* monoclinic Al6As3PSb2 (space group C2): PBE0 (remark: doubtful: it includes the strain energy of another functional's geometry) mixing enthalpy with respect to I-4m2 Al3As2Sb and I-4m2 Al3P2Sb 1.435 meV per atom